Calculated properties

LAK on r²SCAN geometries run on amorphous In-Ga-Zn-O (In:Ga:Zn = 3:2:1), O atom (bonded to 2 In, 1 Ga and 1 Zn; 3.39 Å from the defect) at an O vacancy holding two H (charge +2; as one H on metal and a hydroxyl; the missing O was bonded to 2 In and 1 Zn; nearest metals In at 1.9 Å, Zn at 2.3 Å, In at 2.6 Å, Ga at 2.9 Å and Ga at 3.3 Å) (remark: such values missed their lab check; a learned potential made the glass) finished: quadrupole coupling C_Q of ¹⁷O = -1.38 MHz